Computed values

At the LDA level, NaSe [P-1] shows an atomic volume of 25.9 A^3/atom. According to r2SCAN, MnP-type PdSi [Pnma] (-3% biaxial strain in the (001) plane, other dimensions held) has an average DOS within approximately ±0.2 eV of the Fermi level of 0.255 states/eV per atom, an E(ε) − E(0) of 32.11 meV/atom and an average in-plane stress (tensile positive) of -12.54 GPa. At the GFN1-xTB (tight binding) level, InGa5P5Sb [P3m1] (+2.4% biaxial strain in the (0001) plane) shows an atomic volume of 24.6 A^3/atom. At the r2SCAN level, Ag2TiS3 [Cmc21] shows a calculated bandgap of 0.84 eV. At the r2SCAN level, AgCo2Ti2 [Immm] (remark: doubtful) shows an average DOS within approximately ±0.2 eV of the Fermi level of 0.603 states/eV per atom, an electron spin polarization in an energy window around EF of 5.04 % and a maximum local spin moment of 1.058 μB. According to PET-OMAD-S (machine-learned potential), MgZn4S3Se2 [R3m] (remark: without LO-TO splitting) has a highest Γ-point phonon frequency of 382 cm⁻¹. At the PBEsol+DMFT level, Al4CuTi [Cmmm] shows a largest lasting magnetic moment of any d shell in the paramagnetic regime of 0.230 μB, a maximum instantaneous local moment of a d shell of 1.675 μB and a mass enhancement m*/m of 1.114. According to PBEsol, Al2Ti5 [C2/m] has a ΔHf of -0.27 eV per atom. At the r2SCAN level, Si3Ge2Sn [I-4m2] (-2.4% uniaxial strain along [001]) shows an atomic volume of 22.8 A^3/atom. According to r2SCAN, Mo4HfSc [F-43m] has an average DOS within approximately ±0.2 eV of the Fermi level of 0.698 states/eV per atom, a Drude ħω_p (rms average over x, y and z) of 5.095 eV and a ρ × λ (directional average) of 10.18 10⁻¹⁶ Ω m². At the PET-OMat-S (machine-learned potential) level, ordered Mg0.2Cd0.8Te [I-4m2] (-1% biaxial strain in the (001) plane) shows a lowest zone-center optical phonon frequency (negative if imaginary) of 28.05 cm⁻¹. According to HSE12s+SOC, Cd4ZnBeTe6 [Cm] has an atomic volume of 31.7 A^3/atom. At the HSE06 level, LaTe2 [C2/m] (-0.75% uniaxial strain along [100]) shows a calculated minimum direct band gap of 1.448 eV. According to PET-OMat-S (machine-learned potential), MgBe3SeTe3 [R3m] (remark: without LO-TO splitting) has a highest Γ-point phonon frequency of 527 cm⁻¹. According to PET-OMat-S (machine-learned potential), WMoZr2Ge4Si4 [C222] has a bulk elastic modulus of 144 GPa. At the rev-vdW-DF2 level, AuAgSr2PSb [Cm] (remark: doubtful) shows an average DOS within approximately ±0.4 eV of the Fermi level of 0.134 states/eV per atom. At the r2SCAN level, Ga2InPtLa [F222] shows a unit-cell parameter a of 6.134 Å, a b lattice parameter of 6.142 Å, a cell parameter along the c axis of 11.08 Å, a mass per unit volume of 9.359 g/cm^3, a mean nearest-neighbour distance of 2.717 Å and a mean nearest-neighbour (NN) distance of platinum for a coordination number of 4 of 2.655 Å. According to HSE06+D3, InS [R-3m] (+3% shear strain between [11-20] and [0001]) has a mean nearest-neighbour distance of 2.516 Å, a shortest bond length from S to its first coordination sphere of 2.516 Å and a longest center-to-vertex distance in the S coordination polyhedron of 2.517 Å. According to PET-OMAD-S (machine-learned potential), Zr3C2 [R-3c] has a lowest zone-center optical phonon frequency (negative if imaginary) of 136.2 cm⁻¹. According to AM05, CrRh4 [I4/m] has a ΔHf of -0.05 eV per atom. According to PBEsol, AlPt4Ge3 [Pm] has a ΔHf of -0.64 eV per atom. According to r2SCAN, RbGaC2O6 [R-3] (on the lattice of RbAlC2O6) has a mean nearest-neighbour distance of 1.500 Å and an avg. NN distance at the Ga site (6 neighbors) of 1.958 Å. At the HSE06 level, InLaSe2 [R3m] shows an atomic volume of 32.4 A^3/atom. At the r2SCAN level, Sn2Y4N [I4/mmm] shows a phonon resistivity ρph perpendicular to c at T = 300 K of 144.7 uOhm cm, a 300 K lattice-scattering resistivity along c of 139.9 uOhm cm, an e-ph coupling constant of 0.671 and an electronic mean free path ℓ at 300 K of 2.022 nm. At the PBEsol level, InCsCl3 [R-3] shows a static dielectric constant ε0 of 14.5. According to TASK, MgSrSe2 [R3m] has a calculated minimum direct band gap of 4.338 eV. At the r2SCAN level, InLu3S6 [R3] shows a mass per unit volume of 5.910 g/cm^3, a mean nearest-neighbour distance of 2.615 Å, a unit-cell parameter a of 6.694 Å, a cell parameter along the c axis of 18.08 Å and an avg. NN distance at the Lu site (6 neighbors) of 2.680 Å. At the TPSSh level, Ag2B2STe2Se [C2] shows a calculated bandgap of 1.43 eV. According to r2SCAN, TlCu2BSe4 [I-4] has an atomic volume of 21.1 A^3/atom. According to r2SCAN, Ga2Co3Ge [Cmmm] (+2.4% shear strain between [100] and [001]) has a calculated bandgap of 0.00 eV. According to r2SCAN, Sr3Na3AsSb2 [P-62m] (at 3 GPa) has a lowest zone-center optical phonon frequency (negative if imaginary) of 93.67 cm⁻¹, an orientationally averaged electronic relative permittivity εr,∞ of 7.675 and a n∞ (orientational average) of 2.770. At the PBEsol level, ZrY2N3 [I4/mmm] shows a ΔHf of -1.88 eV per atom.